formula  symmetry  method  remark  result
SrSO₄·H₂O  P3₂, trigonal  r2SCAN+rVV10  -  energy above the convex hull of competing phases 13 meV/atom
Rh₅Be₄Ge  P4/nmm, tetragonal  DFT (r2SCAN)  -  enthalpy of formation -0.67 eV atom⁻¹
PtIn₆Ge₂O₉  Fm3̄m, cubic  DFT (r2SCAN)  -  total magnetic moment per atom 0.00 μB/atom
LuMoF₆  P4/m, tetragonal  DFT (r2SCAN)  -  calculated energy gap 2.88 eV
Rb₂GaTiCl₆  C2/m, monoclinic  r2SCAN+U  -  enthalpy of formation -1.81 eV atom⁻¹
Na2CdSnS4  I-4  DFT (r2SCAN)  -  enthalpy of formation -0.95 eV atom⁻¹
Cs₂KP  P6₃/mmc, hexagonal  r2SCAN, of the electrons alone, at long wavelengths  -  RI 2.570; birefringence 0.029
YbPtIn2  Cmcm  DFT-PBE  -  enthalpy of formation -0.69 eV atom⁻¹
Na₂CaMgF₆  R3, rhombohedral  r2SCAN0  -  enthalpy of formation -3.65 eV atom⁻¹
BeAl₂Se₄  I4̄, tetragonal  HSEsol  -  volume per atom 21.7 Å³/atom
LiLuAs  P4/nmm  DFT-PBE  -  volume per atom 18.8 Å³/atom
LaAc₃Fe₄O₁₂  Pm, monoclinic  r2SCAN+U  -  calculated density 8.15 g/cm³
KRuO₂F  I4₁/a, tetragonal  a study of an altermagnet's splitting in HSE06 (with r2SCAN's k-mesh correction)  from a coarse k-mesh  HSE06 mean altermagnetic band splitting 0.093 eV
YAgSe₂  R3̄m, rhombohedral  HSEsol  -  enthalpy of formation -1.40 eV atom⁻¹
ZrCrSi  Pnma  DFT (r2SCAN)  -  total magnetic moment per atom 0.00 μB/atom
BaSn₂As₂  P3̄m1, trigonal  hybrid DFT (HSE06)  -  total magnetic moment per atom 0.00 μB/atom